Computed values

Q: What does PBEsol give for the (001) surface of lautite (CuAsS) [Pnma] (5.5 Å film)?
A: The surface energy is 1.04 J/m^2.

Task: estimate the PET-MAD-S 1.6 (machine-learned potential) result for monoclinic GaAlS3 (010) [Cc] (thickness t = 12.8 Å).
Answer: surface energy 0.57 J/m^2

Q: What does PBEsol give for the (110) surface of Nb2CN [P4/mmm] (8.8 Å film)?
A: The surface energy is 1.57 J/m^2.

Task: estimate the PBEsol result for the (110) surface of rock-salt ScN [Fm-3m] (9.5 Å film).
Answer: surface energy 2.85 J/m^2